Calculated properties

clean copper (111) surface, ordered monolayer of the amine C18H39N (R-NH2 → RNH2*, R = octadecyl)
functional: r2SCAN+rVV10 on rev-vdW-DF2 geometries
remark: this kind of calculation missed its lab check
SAM packing density with the lowest energy per adsorbate (3.64 vs 4.55 vs 5.21): 3.64 molecules/nm²

bare monoclinic HfO2(-111), ordered monolayer of the alcohol C18H38O (R-OH → RO* + H*, R = octadecyl, H* on a surface anion)
functional: optB88-vdW on rev-vdW-DF2 geometries
remark: this kind of calculation missed its lab check; at one density or more, protons moved, so the layer isn't quite the equation's product
preferred areal density based on per-molecule energy (2.29 versus 4.58): 2.29 molecules/nm²

clean molybdenum (110) surface, ordered monolayer of the alkyne C14H26 (R-C≡CH → RCC* + ½ H2, R = dodecyl)
functional: r2SCAN+rVV10 on rev-vdW-DF2 geometries
remark: this kind of calculation missed its lab check
SAM packing density with the lowest energy per adsorbate (3.58 vs 4.09 vs 4.77): 3.58 molecules/nm²

clean ruthenium (0001) surface, ordered monolayer of the thiol C11H24S (R-SH → RS* + ½ H2, R = undecyl)
functional: optB88-vdW on rev-vdW-DF2 geometries
remark: this kind of calculation missed its lab check
SAM packing density with the lowest energy per adsorbate (3.97 vs 4.54 vs 5.29): 3.97 molecules/nm²

α-Al₂O₃(0001) hydroxylated to 15.3 bridge-bonded OH per nm², ordered monolayer of the silanetriol C11H26O3Si (O-H* + R-Si(OH)3 → O-Si(OH)2R* + H2O, R = undecyl)
functional: rev-vdW-DF2
remark: this kind of calculation missed its lab check; the silanes aren't cross-linked
preferred areal density based on per-molecule energy (3.41 versus 5.11): 3.41 molecules/nm²

pristine m-WO₃(001), ordered monolayer of the thiol C4H10S (R-SH → RS* + H*, R = butyl, H* on a surface anion)
functional: rev-vdW-DF2
remark: this kind of calculation missed its lab check; at one density or more, protons moved, so the layer isn't quite the equation's product
preferred areal density based on per-molecule energy (1.84 versus 3.69): 3.69 molecules/nm²

adsorbate-free Cu₂O(111), ordered monolayer of the thiol C11H24S (R-SH → RS* + H*, R = undecyl, H* on a surface anion)
functional: optB88-vdW on rev-vdW-DF2 geometries
remark: this kind of calculation missed its lab check; a non-stoichiometric surface may be more stable; at one density or more, the molecules pull a cation off the surface, and may etch it; at one density or more, includes a rearrangement of the surface
preferred areal density based on per-molecule energy (3.23 versus 4.84): 4.84 molecules/nm²

bare W(110), ordered monolayer of the phosphonic acid C8H19O3P (R-PO(OH)2 → RPO3* + H2, R = octyl)
functional: rev-vdW-DF2
remark: this kind of calculation missed its lab check
SAM packing density with the lowest energy per adsorbate (3.54 vs 4.04 vs 4.72): 4.72 molecules/nm²

TiO₂(101) (anatase, clean surface), ordered monolayer of the thiol C12H23F3S (R-SH → RS* + H*, R = 12,12,12-trifluorododecyl, H* on a surface anion)
functional: optB88-vdW on rev-vdW-DF2 geometries
remark: this kind of calculation missed its lab check; at one density or more, protons moved, so the layer isn't quite the equation's product
SAM packing density with the lowest energy per adsorbate (2.58 vs 3.45 vs 3.88): 2.58 molecules/nm²